Calculated properties

Crystal, Space group, Case, Theory, Remark, Result
Mo–O bond cleavage in MoO2(OH)-OMoO2OH (MoO3 cluster model) by HO2⁻ in aqueous solution with the anion's O–O bond left intact, -, "microsolvated by 3 extra waters, 1 mol/L etchant, metal binds the entering ligand first", ωB97M-V/C-PCM//B3LYP-D4, "this method missed its lab check; the change with temperature is unreliable; the metal has fewer neighbors than in many solids, so may react far more easily than its film; the metal may hold too few waters; ωB97M-V's barriers on metals are below measured ones; forms with a further bridge, which can be much lower, were left out", "log10 k (Eyring, per bond, k in s⁻¹, 80 °C, 1 M etchant) 5.1"
amorphous In-Ga-Zn oxide (In:Ga:Zn = 2:3:1), -, "In atom (with a share of the trapped electrons; neighbours O at 2.12, 2.12, 2.13 and 2.16 Å; nearest metal Ga at 3.07 Å; 2.04 Å from the defect) at an O vacancy (charge 0; the missing O was bonded to 2 In and 2 Ga; nearest metals Ga at 1.6 Å, In at 2.0 Å, In at 2.2 Å, Ga at 2.2 Å and Zn at 3.5 Å)", r2SCAN meta-GGA, "such values missed their lab check, which had only other elements; a learned potential made the glass", C_Q(¹¹⁵In) -161 MHz; ηQ 0.58
Langmuir–Hinshelwood step NH3* + Cl* → NH2* + HCl* on the (211) surface of Rh precovered with 5.6 Cl per nm², -, supercell area of 1.07 nm², optB88-vdW//rev-vdW-DF2, "the same calculation in rev-vdW-DF2 missed its lab check on clean surfaces' barriers; the layer rearranges into a higher form than its reference, and a lower one may exist", "energy barrier measured from the isolated adsorbed reactants 1.59 eV; reverse barrier height, Eb,rev, from products at infinite separation on the surface 0.45 eV"
interstitial H in the HfSiO4/Si(001) interface region, -, "0.1 Å into the Si from interface 1, the upper (001) face of Si against HfSiO4, bonded to 1 O at charge +1, bonded to 1 Si at charge -1", HISS, one site in one model; shallow levels aren't counted; includes a wider rearrangement of the stack; its depth differs with its charge, charge state of lowest formation energy with EF at the silicon valence band edge 1 e; defect charge state with the Fermi level at the Si conduction band edge -1 e
"Si(100)-(2×1), with one OH and one H on each dimer, and every OH on the same side of the row", -, "band of the N-C stretch of CH2 bonded to C and N (mixed with the N-C stretch of CH3 bonded to N; the higher in wavenumber of 2 such; 2 modes per cell) at the reacting site after the step O-H* + Hf(NEtMe)4 → O-Hf(NEtMe)3* + HNEtMe, 1.2 nm² cell", rev-vdW-DF2, not checked against measurements; the product may have lower forms, out-of-plane IR intensity per cell 31 km/mol
zirconium mononitride, "Fm-3m, no. 225", "La diffusion by exchange with a vacancy, substitutional on the Zr site, paired with V_Zr", PBEsol on r2SCAN geometries, not checked against measurements, solute–vacancy binding enthalpy at 0 K (positive when the pair is bound) 0.04 eV
amorphous In-Ga-Zn oxide (In:Ga:Zn = 1:4:1), -, "O atom (bonded to 2 Ga and 1 Zn; to 3 Ga without the defect; 2.52 Å from the defect) at interstitial H (charge -1; as a hydroxyl; nearest metals Ga at 2.4 Å, Ga at 2.4 Å, Ga at 2.5 Å, In at 2.6 Å and Ga at 2.8 Å)", r2SCAN meta-GGA, "such values missed their lab check; a learned potential made the glass; metals trap two of the electrons, and in HSE06 such forms are almost never as stable as charge +1; includes a lasting rearrangement of the glass", ¹⁷O quadrupolar coupling constant C_Q 4.16 MHz; ηQ 0.89
RuAl(110)/FE-Hf0.5Zr0.5O2(001) (Pca2_1)/RuAl(110) junction at zero bias (short circuit), -, "8 ML (cation planes), ordered, CsCl-type RuAl strained in-plane to the film, sharp interfaces, single domain, cubic-fluorite reference for P, 1/2 extra N per terminal cation at the top interface, P toward the top interface", r2SCAN+rVV10, not checked against measurements, out-of-plane polarisation at the film centre normalised to the bulk value 96 %